At the r2SCAN level, HfSn in P213 shows a wavelength of the reflectance dip of 460 nm and a R at the reflectance dip of 42 %.
According to r2SCAN, AuAg4Mg5 in P4/mmm has a wavelength of the reflectance dip of 670 nm and a R at the reflectance dip of 70 %.
At the r2SCAN level, L12 Ir3Zr shows a wavelength of the reflectance dip of 530 nm and a R at the reflectance dip of 47 %.
According to r2SCAN, ordered Hf0.5Ti0.5Rh in Fm-3m has a wavelength of the reflectance dip of 570 nm and a R at the reflectance dip of 31 %.
According to r2SCAN, Ga2IrRu in P4/mmm has a wavelength of the reflectance dip of 680 nm and a R at the reflectance dip of 33 %.
At the r2SCAN level, Pd2La3B2N3 in I4/mmm shows a wavelength of the reflectance dip of 560 nm and a R at the reflectance dip of 21 %.
According to r2SCAN, Zr3SrN4 in R-3m has a wavelength of the reflectance dip of 500 nm and a R at the reflectance dip of 11 %.
According to r2SCAN, Al13Ca7 in P-3m1 has a wavelength of the reflectance dip of 620 nm and a R at the reflectance dip of 55 %.